[r²SCAN+rVV10] Ti-doped polar orthorhombic Hf0.5Zr0.5O2 (Pca2₁) with Ti on 6.25% of cation sites, (111) thin film under -1% epitaxial strain, equal biaxial, one Hf15Zr15Ti2O64 SQS supercell, single-domain, Cartesian 1 along the longest lattice vector of the polar cell, 3 along +P with fluorite as the zero of polarization: clamped-ion term e33^(0) = 0.66 C/m², internal-strain contribution to the piezoelectric constant e33 = -2.44 C/m², frozen-ion elastic constant C33 = 449 GPa